Compound; Symmetry; Functional; Largest normal-mode wavenumber at the simulation cell's Brillouin-zone center [1/cm]; Mixing enthalpy with respect to I-4 ZnInAlS4 and I-4 ZnInAlSe4 [meV atom⁻¹]
ZnInAlSeS3; #1; HSE; 444.7; 2.985